First-principles data

Task: estimate the HSE06+D3(BJ) result for an O vacancy near the interface between amorphous HfO2 and monolayer WSe2, HfO2 on top (depth in a-HfO2 = 2.0 Å, relative to interface 1) (remark: one site in one model; shallow levels aren't counted; the defect moves or rebonds away from this site; includes a wider rearrangement of the stack; a lower structure may be missing).
Answer: charge state stable throughout the bandgap of single-layer WSe2 2 e

Q: What does r2SCAN with spin–orbit coupling give for CsCl-type OsAl (r2SCAN-relaxed structure)?
A: The resistivity–mean free path product, constant-λ approximation is 6.09 ×10⁻¹⁶ Ω m².

Task: estimate the r2SCAN with a full core hole result for an O atom (neighbours Zn at 1.92 Å (which has 4 O), Zn at 1.94 Å (4 O), In at 2.04 Å (5 O)) in low-density a-InGaZnO4 (ρ = 4.75 g/cm³) (no defects, quench #1, broadening = 1 eV, energy calibrated to expt. ZnO peak) (remark: not checked against measurements; a learned potential made the glass).
Answer: σ_peak (O K-edge absorption, 1st of 3 peaks) 0.85 Mb, σ_abs at O K-edge peak 2 of 3 0.83 Mb and O K-edge XANES intensity at the top of peak 3 of 3 (as a cross section) 0.50 Mb

Q: What does rev-vdW-DF2//r2SCAN+rVV10 give for SiH2(NEt2)2 adsorbed on Si(110), with one H on each top Si atom (coverage 0.60 per nm², intact) (remark: not checked against measurements)?
A: The adsorbate binding energy Eb (more negative = stronger binding) is -0.55 eV.

Task: estimate the harmonic transition-state theory on r2SCAN+rVV10//rev-vdW-DF2 result for the reaction CH2NH2* → CHNH2* + H* on Si-terminated NiSi2(111) (remark: the same calculation in rev-vdW-DF2 missed its lab check on barriers).
Answer: log10 of the rate constant of the forward reaction in s⁻¹ at 200 °C -0.6, log10 of the rate constant of the forward reaction in s⁻¹ at 300 °C 1.7, log10 of the rate constant of the forward reaction in s⁻¹ at 400 °C 3.4 and common logarithm of the rate constant of the back reaction in s⁻¹ per site, at 300 °C and unit coverages 6.1

Q: What does PBEsol give for the (41-54) twin in hcp Ru (remark: not checked against measurements)?
A: The separation work is 4.91 J m⁻².

Q: What does LAK on r2SCAN geometries give for an In atom (with a share of the trapped electrons; neighbours O at 2.10, 2.10, 2.12 and 2.13 Å; nearest metal In at 2.93 Å; 2.44 Å from the defect) at an O vacancy (charge 0; the missing O was bonded to 2 In and 1 Ga; nearest metals In at 2.0 Å, In at 2.4 Å, Ga at 2.6 Å, Zn at 3.1 Å and In at 3.8 Å) in amorphous phase of In-Ga-Zn-O with 1:1:2 cation stoichiometry (remark: such values missed their lab check, which had only other elements; a learned potential made the glass)?
A: The ¹¹⁵In NMR quadrupolar coupling parameter C_Q is 94 MHz and the quadrupolar asymmetry is 0.25.

Task: estimate the r2SCAN result for a vacancy of O in monoclinic HfO2 [P21/c] (on the O site with 4 Hf neighbours at a mean 2.20 Å, net spin 1 μB at charge +1 and 0 μB at charge 0, in a metastable form at charge +1) (remark: this method missed its lab check).
Answer: (0/1+) donor level above the valence band 2.94 eV and (0/1+) donor level below the conduction band 1.64 eV

Task: estimate the r2SCAN+rVV10 result for the reaction Hf(NMe2)4 → C8H23HfN4* + H* (by C-H scission; Hf(NMe2)4 = tetrakis(dimethylamido)hafnium) at a full inhibitor layer of C6H6 (bound by C6H6 → C6H5* + ½ H2; 2.7 per nm²), less one molecule per cell, on clean W(110) (1.48 nm² periodic slab model) (remark: not checked against measurements).
Answer: apparent activation energy relative to the separated reactants -0.69 eV, reaction barrier from the adsorbed state 0.63 eV, ETS(inhibited) − ETS(uninhibited), each at its best site 2.93 eV and ΔE_rxn (separated reactants → adsorbed products) -1.97 eV

Task: estimate the a collision-limit estimate on PBE0-D3(BJ) result for the gas-phase reaction Ti(SiH3)Cl3 → TiCl3 + SiH3 (remark: not checked against measurements).
Answer: log10 of the upper limit to the high-pressure-limit rate constant (s⁻¹) at 200 °C 0.7, log10 of the upper limit to the high-pressure-limit rate constant (s⁻¹) at 300 °C 3.7 and log10 of the upper limit to the high-pressure-limit rate constant (s⁻¹) at 400 °C 5.8

Q: What does r2SCAN+rVV10 give for the reaction Si-O + HF → Si-F + H-O of one molecule with one Si-O bond in a-Si2N2O (selected typical bond: 1.61 Å, target Si coordination: 3 O and 1 N, leaving O coordination: 2 Si, bond angle at that O: 122°, reported for the reaction's final state) (remark: a learned potential made the glass; the attacked bond doesn't fully break)?
A: The partial charge of the attacked silicon from Bader analysis is 3.22 e, the Bader charge q(O) of the leaving atom is -1.54 e, the q_Bader(F of the molecule) is -0.88 e and the Bader charge on the transferred H atom is 0.65 e.

Q: What does ωB97M-V//r2SCAN+rVV10 give for the reaction Al* + F* + SiBr4(g) → AlBr* + SiFBr3(g) at a top Al atom (originally bonded to 2 O and 2 F) on amorphous Al2O3 (7.2 F nm⁻²) (in-plane supercell area: 1.11 nm2) (remark: not checked against measurements; one patch of a glass that a learned potential made; the surface is metastable, as it has a lower form)?
A: The reaction energy of ligand uptake is -0.33 eV.

Task: estimate the rev-vdW-DF2 result for the SiH adlayer on the Si-terminated Mo3Si(110) surface (periodic surface cell of 1.35 square nanometres).
Answer: φ (coverage 8.9 nm⁻²) 4.38 eV, mean Bader partial charge summed over each adsorbate, at 8.9 adsorbates per square nanometer -0.04 e, φ (coverage 11.8 nm⁻²) 4.62 eV, mean Bader partial charge summed over each adsorbate, at 11.8 adsorbates per square nanometer -0.03 e, φ (coverage 13.3 nm⁻²) 4.59 eV and mean Bader partial charge summed over each adsorbate, at 13.3 adsorbates per square nanometer -0.03 e

Q: What does LAK on r2SCAN geometries give for a Zn atom (neighbours O at 1.93, 1.95, 2.01 and 2.10 Å; nearest metal Zn at 2.76 Å; 5.08 Å from the defect) at an O vacancy (charge +1; the missing O was bonded to 1 Ga and 3 Zn; nearest metals Ga at 1.9 Å, Zn at 2.2 Å, Zn at 2.3 Å, Zn at 2.5 Å and Zn at 3.5 Å) in gallium zinc oxide (amorphous, 1 Ga per 2 Zn) (remark: a learned potential made the glass; it may ionize in a larger cell; this form is never the stable one in HSE06)?
A: The Ns↑ − Ns↓ in the atom's PAW sphere is 0.005 electrons, the p-projected spin density integrated over the atomic PAW sphere is 0.004 electrons and the d-projected spin population within the atomic PAW sphere is 0.002 electrons.

Q: What does HSE06 on r2SCAN geometries give for a Zn atom (bonded to 4 O; 2.62 Å from the defect) at interstitial H (charge +1; as a hydroxyl; nearest metals Zn at 2.4 Å, Zn at 2.5 Å, Zn at 2.5 Å, Zn at 2.6 Å and Zn at 2.6 Å) in gallium zinc oxide (amorphous, 1 Ga per 5 Zn) (remark: such values missed their lab check; a learned potential made the glass)?
A: The ⁶⁷Zn quadrupolar coupling constant C_Q is 29.3 MHz.

Q: What does transition-state theory on optB88-vdW//r2SCAN+rVV10 give for the reaction Mo(NtBu)2(NMe2)2 → Mo(NtBu)(NMe2)2* + NtBu* (Mo(NtBu)2(NMe2)2 = bis(tert-butylimido)bis(dimethylamido)molybdenum) at a full inhibitor layer of pyridine (bound by pyridine → C5H4N* + ½ H2; 4.6 per nm²), less one molecule per cell, on clean Mo(110) (1.54 nm² supercell, gas pressure 10 Pa) (remark: not checked against measurements; from a constrained structure, not a true saddle; its electronic state is in doubt; the final products' energy is unknown; the inhibitors move aside, over an unknown barrier; with estimated vibrations)?
A: The lg(r_net / s⁻¹) per site, competing pathways excluded, T = 150 °C is -52.7, the lg(r_net / s⁻¹) per site, competing pathways excluded, T = 250 °C is -43.8 and the lg(r_net / s⁻¹) per site, competing pathways excluded, T = 350 °C is -37.8.